DFT results

formula & symmetry & case & theory & remark & result \\
\hline
zinc-blende GaP & No. 216 & substitutional Cd on the Ga site paired with substitutional Te on the P site (Cd$_\text{Ga}$–Te$_\text{P}$), in the q = 0 charge state & r²SCAN & such values missed their lab check, which had only other elements; one k-point can split like atoms by about 0.3 eV & initial-state P 2p binding-energy shift from the perfect crystal (mean over 3 atoms 3.1 Å from the defect's centre) -0.42 eV; initial-state Ga 2p binding-energy shift from the perfect crystal (mean over 3 atoms 3.3 Å from the defect's centre) 0.22 eV; initial-state Ga 2p binding-energy shift from the perfect crystal (mean over 2 atoms 4.0 Å from the defect's centre) -0.09 eV; initial-state Ga 2p binding-energy shift from the perfect crystal (mean over 3 atoms 4.8 Å from the defect's centre) -0.14 eV; initial-state P 2p binding-energy shift from the perfect crystal (mean over 3 atoms 5.1 Å from the defect's centre) 0.11 eV \\
HF-mediated Ge-F bond rupture of Ge(OH)$_{3}$-F with H$_{3}$O⁺, in water & - & reactants plus 3 explicit H2O, preformed etchant complex conc. 1 M, associative mechanism, alt. to lowest path found & LC-ωPBE-D3(BJ)/SMD//B3LYP-D4 & this method missed its lab check & Gibbs energy barrier at 25 °C (largest rise from the reactants or any minimum reached first) 47.8 kJ/mol \\
antipolar Pbca-Hf$_{0.5}$Zr$_{0.5}$O$_{2}$ with 6.25% of the host cations replaced by sodium and 4.69% of the oxygen sites left vacant to compensate & - & unstressed, disorder represented by a single Hf$_{15}$Zr$_{15}$Na$_{2}$O$_{61}$ quasirandom cell & GGA-PBEsol & not checked against measurements & shortest edge of the pseudocubic cell 5.004 Å; middle edge of the pseudocubic cell 5.109 Å; longest edge of the pseudocubic cell 5.226 Å \\
beta-Si3N4 & P63/m & Ge on Si's site next to P on Si's site, net spin 1 μB at charge 0 and 0 μB at charge -1, in a metastable form at charge -1 & r²SCAN & one charge is never the lowest (negative U); such barriers missed their lab check, and real ones can be far lower & classical capture barrier from the configuration-coordinate curves (electron capture at charge 0) 0.00 eV; Marcus capture barrier (electron capture at charge 0) 0.01 eV; Marcus capture barrier (hole capture at charge -1) 0.83 eV \\
wurtzite GaN & - & substitutional As on the N site paired with substitutional P on the N site (As$_\text{N}$–P$_\text{N}$), charge +1, spin 1/2, about C1 symmetry, nucleus: As with 4 Ga at 2.29 to 2.35 Å, part of the defect and with the most spin & r²SCAN on HSE06 geometries & - & quadrupole coupling eQVzz/h of ⁷⁵As 153 MHz; net spin on the atom (in its Voronoi cell) 0.283 electrons \\
Si(100)-2×1 saturated with one NH$_{2}$ and one H per dimer (NH$_{2}$ groups aligned on one side of the row) & - & band of the Si-N stretch of NH bonded to Hf and Si (one mode per cell) at the reacting site after the step N-H* + Hf(NEtMe)4 → N-Hf(NEtMe)3* + HNEtMe, slab model with a cell area of 1.2 nm² & r²SCAN+rVV10 & the product may have lower forms & harmonic wavenumber 857 cm-1 \\
rutile (TiO$_{2}$) & - & substitutional Pd on the Ti site (Pd$_\text{Ti}$), charge +2, spin 1, about Cs symmetry, nucleus: Ti with 6 O at 1.81 to 2.14 Å, 2.14 Å from the atom with the most spin & DD-PBE0 on HSE06 geometries & not checked against measurements; a lower, rearranged state exists & quadrupole coupling eQVzz/h of ⁴⁷Ti 18.9 MHz \\
the gas-phase dissociative ionization e⁻ + SeH(NiPr2) → Se(NiPr2) + H⁺ + 2 e⁻ & - & - & r²SCAN-D4//ωB97X-D3(BJ) & not checked against measurements & thermochemical threshold energy at 0 K 16.08 eV \\
OsAl & No. 221 & isolated [100] nanowire with a diameter of 0.59 nm, made, 6-atom Al$_{3}$Os$_{3}$ repeat unit & RPBE on rescaled r²SCAN geometries & its moments gain little, and may vanish with more k-points & density of states at the Fermi level 1.02 states/(eV atom) \\
Si$_{3}$H$_{8}$* + Cl* → SiH$_{3}$SiH$_{2}$SiH$_{2}$* + HCl* step on the (100) surface of CoSi, Co/Si-terminated and precovered with 8.5 Cl per nm² & - & periodic surface cell of 1.17 square nanometres & rev-vdW-DF2 & the barrier may be too high, as the path starts above the reactants' lowest state; the surface itself rearranges; the layer rearranges into a higher form than its reference, and a lower one may exist & Si-H distance in the transition state (breaking bond) 2.11 Å; H-Cl distance in the transition state (forming bond) 1.52 Å; magnitude of the transition state's imaginary frequency (rigid slab) 832 cm-1; net Bader charge on the adsorbate in the transition state -0.05 e; zero-point correction to the forward barrier -0.07 eV \\
In$_{2}$O$_{3}$(111) (bixbyite, Ia-3, fluorinated surface, 3.4 F/nm²) & - & ligand transfer F* + Si(CH3)4 → CH3* + SiF(CH3)3, which hands CH3 to a top In atom (originally bonded to 3 O and 3 F), in-plane supercell area: 1.78 nm2 & rev-vdW-DF2//r²SCAN+rVV10 & not checked against measurements; the reagent may bind far more strongly at the surface's O & adsorption energy before reaction (negative if bound) -0.29 eV \\
HfC & No. 225 & vacancy-mediated migration of Fe, substituting for Hf, as a complex with a vacant Hf site & r²SCAN & not checked against measurements & solute-vacancy binding energy (positive if they attract) 1.37 eV \\
the reaction CH3CH(CH3)OH* → CH3CH(CH2)OH* + H* on Mo(110) precovered with 1.7 PhEt per nm² & - & 1.75 nm² cell, PhEt: ethylbenzene & optB88-vdW//rev-vdW-DF2 & the same calculation in rev-vdW-DF2 missed its lab check on clean surfaces' barriers; the search may have missed a lower arrangement of the layer & activation barrier from the adsorbed reactant 0.85 eV \\
the gas-phase protolysis RhH(CO)4 + PH3 → Rh(PH2)(CO)4 + H2 & - & - & ωB97X-D3(BJ) & - & Rh-H distance (reacting bond in the first reactant) 1.58 Å; Rh-H Mayer bond order (reacting bond in the first reactant) 0.78; Hirshfeld charge on the Rh in the first reactant 0.16 e; H-P distance (reacting bond in the second reactant) 1.42 Å; H-P Mayer bond order (reacting bond in the second reactant) 0.98 \\
Ti(CH3)2Cp2 adsorbed on N/Ti-terminated TiN(100) & - & - & detailed balance with unit sticking on rev-vdW-DF2 & this method missed its lab check on binding energies & log10 of the desorption rate constant in s⁻¹ (200 °C) 8.6; log10 of the desorption rate constant in s⁻¹ (300 °C) 10.0; log10 of the desorption rate constant in s⁻¹ (400 °C) 11.0 \\
hexagonal La2O3 & P-3m1 & Hf on La's site next to a vacancy of La, charge -3, spin 1/2, about C1 symmetry, nucleus: La with 7 O at 2.32 to 2.76 Å, 3.86 Å from the atom with the most spin & DD-PBE0 on HSE06 geometries & not fully relaxed; probably depends on the cell's size; the isotropic part lacks core polarization & isotropic ¹³⁹La hyperfine coupling a 21.4 MHz; axial ¹³⁹La hyperfine coupling b (A∥ = a + 2b) -0.39 MHz \\
hydroxylated α-cristobalite SiO$_{2}$(101) (single silanols, 4.9 OH/nm²) & - & band of the twist of CH2 bonded to C and N (mixed with the twist of CH2 bonded to two C; the lower in wavenumber of 2 such; one mode per cell) at the reacting site after the step O-H* + SiMe3(NC4H8) → O-SiMe2(NC4H8)* + CH4, slab model with a cell area of 1.6 nm² & rev-vdW-DF2 & such values missed their lab check in r2SCAN+rVV10; the product may have lower forms & harmonic wavenumber 1191 cm-1 \\
4H-SiC & - & substitutional B on the Si site paired with substitutional vanadium on the Si site, 4H polytype, charge -1, spin 1/2, on the hexagonal site of Si and the quasi-cubic site of Si, about C1 symmetry, nucleus: C with 1 B at 1.73 Å, 2 Si at 1.87 to 1.88 Å and 1 V at 1.95 Å, 1.95 Å from the atom with the most spin & DD-PBE0 on HSE06 geometries & - & isotropic ¹³C hyperfine coupling a -17.0 MHz; axial ¹³C hyperfine coupling b (A∥ = a + 2b) 1.65 MHz; net spin on the atom (in its Voronoi cell) -0.021 electrons \\
Si2Cl6 adsorbed on Si-terminated NiSi2(111) precovered with 15.6 Si per nm² & - & 1.15 nm² cell & rev-vdW-DF2 & - & net Bader charge on the adsorbate -0.09 e; work function change on adsorption -0.13 eV; highest harmonic wavenumber of the adsorbate 582 cm-1 \\
amorphous In-Ga-Zn oxide (In:Ga:Zn = 4:1:1) & - & O atom (bonded to 3 In; 2.77 Å from the defect) at an O vacancy with one H 2.6 Å away (charge -1; as H on metal; the missing O was bonded to 3 In and 1 Zn; the metals nearest to the vacant site are Ga at 1.7 Å, In at 1.7 Å, In at 2.5 Å, In at 2.9 Å and Zn at 3.2 Å) & HSE06 on r²SCAN geometries & such values missed their lab check; a learned potential made the glass; metals trap two of the electrons, and in HSE06 such forms are almost never as stable as charge +1; the sign means little, as η is near 1 & quadrupole coupling C_Q of ¹⁷O 3.36 MHz \\
zircon (ZrSiO$_{4}$) & - & missing O atom paired with a missing Si atom (v$_\text{O}$–v$_\text{Si}$), charge -3, spin 1/2, about Cs symmetry, nucleus: O with 1 Si at 1.63 Å and 2 Zr at 2.16 to 2.23 Å, 2.23 Å from the atom with the most spin & r²SCAN on HSE06 geometries & - & quadrupole coupling eQVzz/h of ¹⁷O -2.73 MHz; net spin on the atom (in its Voronoi cell) 0.007 electrons \\
transition structure for CoH$_{2}$(NH$_{2}$)(PF$_{3}$)$_{3}$ formation from CoH(PF$_{3}$)$_{3}$ and NH$_{3}$ by gas-phase oxidative addition & - & quintet path & ωB97X-D3(BJ) & - & N-H distance (breaking bond) 1.54 Å; N-H Mayer bond order (breaking bond) 0.28; Co-N distance (forming bond) 1.96 Å; Co-N Mayer bond order (forming bond) 0.69; Co-H distance (forming bond) 2.13 Å; Co-H Mayer bond order (forming bond) 0.12 \\
BN & No. 216 & interstitial Ar (Ar$_\text{i}$), dopant-favourable growth limit, μ_Ar − μ_Ar(elemental) = 0 eV & r²SCAN with HSE06 band edges & a lower state may be missing; not converged with the cell's size; not checked against measurements & formation energy with Fermi level at valence band top (charge 0) 25.20 eV; formation energy with Fermi level at valence band top (charge -1) 30.25 eV; formation energy with Fermi level at valence band top (charge -2) 35.24 eV \\
slab model of the monoclinic HfO$_{2}$ ($\bar{1}$11) surface (P21/c, free-standing, 6 cation layers) & - & adsorbate 2 H$_{2}$O on each face, 2 Al on Hf site(s) and 1 O vacancy per 44 Å² surface cell, dopants in the second cation layer from a face & r²SCAN+rVV10 & this method missed its lab check & segregation energy from the film's middle (negative if favorable) -0.397 eV per Al \\
hydroxylated monoclinic ZrO2(-111), with 4.5 bridging OH per nm² & - & surface Zr atom (bonded to 6 O, and to F of the adsorbate; 1.5 Å below the adsorbate-free surface's top heavy atom) beside intact adsorbed ClF3, coverage 0.75 per nm² & PBEsol ΔSCF on r²SCAN+rVV10 geometries & its lab check passed, but had no case like this; its calibration, in a metal, may not carry over; at best metastable, as a reacted form is lower; less sure for a transition metal in a compound & core-level Zr 3d5/2 binding energy (from the vacuum level of the adsorbate-free surface, calibrated to one measured line) 185.75 eV \\
a-HfO$_{2}$/a-InGa$_{3}$Zn$_{2}$O$_{8}$ stack & - & Ga atom (bonded to 4 O at 1.76 to 1.89 Å; 2.8 Å from the defect's centre; 2.0 Å into the amorphous InGa3Zn2O8 from the interface) at an O vacancy with added F (charge +1; 1.1 Å into the amorphous InGa3Zn2O8 from the interface) in a stack & HSE & one small model of the interface; includes a wider rearrangement of the stack & intrinsic-atomic-orbital (IAO) charge of Ga (ground state) 1.09 e \\
first intermediate of Si-Ge bond rupture by H2O aided by NH$_{3}$ in SiH$_{2}$(OH)-GeH$_{3}$ (cluster representation of SiGe) in water & - & 3 further explicit waters, etchant at 1 mol/L, associative path; at this point: adduct & ωB97M-V/SMD//B3LYP-D4 & - & Si-Ge Wiberg bond order (bond to the leaving group) 0.91; intrinsic atomic orbital charge on the central Si 0.93 e; intrinsic atomic orbital charge on the leaving Ge 0.10 e \\
lone Cu adatom at a square-microfaceted A step on Mg(0001) & - & - & transition-state theory on r²SCAN+rVV10 & this method missed its lab check on barriers; the adatom is metastable, as it's lower once it enters or rearranges the surface; only a scale, as the barrier is under 3 kT & rate per path of hopping on the terrace (25 °C) 1.8e+11 s⁻¹; rate per path of hopping on the terrace (100 °C) 2.6e+11 s⁻¹; rate per path of hopping on the terrace (250 °C) 4e+11 s⁻¹; rate per path of hopping on the terrace (400 °C) 5.1e+11 s⁻¹ \\
amorphous indium gallium zinc oxide with an atomic ratio of In:Ga:Zn = 2:1:2 & - & O atom (bonded to 2 Ga and 2 Zn; 3.41 Å from the defect) at an O vacancy holding one H (charge +1; as H on metal; the missing O was bonded to 1 In and 3 Zn; nearest metals Zn at 1.9 Å, Zn at 2.3 Å, Zn at 2.5 Å, In at 2.8 Å and Zn at 3.8 Å) & LAK on r²SCAN geometries & such values missed their lab check; a learned potential made the glass & quadrupole coupling C_Q of ¹⁷O 3.57 MHz \\
CH3NCH2 adsorbed on Si-terminated Mo5Si3(110) & - & - & RPBE//rev-vdW-DF2 & the same calculation in rev-vdW-DF2 missed its lab check on binding energies & harmonic free energy of adsorption at 10 Pa (200 °C) 0.25 eV; harmonic free energy of adsorption at 10 Pa (300 °C) 0.54 eV; harmonic free energy of adsorption at 10 Pa (400 °C) 0.83 eV \\
a 2-atom Sn cluster on monolayer 1T-HfS2 & - & lowest form found, unreacted with the surface & GGA-PBEsol & the same calculation in r2SCAN+rVV10 missed its lab check & binding energy per atom against isolated adatoms (positive if bound) -0.12 eV; energy to detach one atom as an isolated adatom -0.23 eV \\
gas-phase oxidative addition Ru(acac)2(CO) + CH3CH2I → Ru(C2H5)(acac)2I(CO) & - & acac: acetylacetonate & PW6B95-D3(BJ)//ωB97X-D3(BJ) & the same calculation in ωB97M-V missed its lab check on transition metals' reaction enthalpies; the path may end in a higher isomer of the product & reaction enthalpy at 298 K 30.0 kJ/mol \\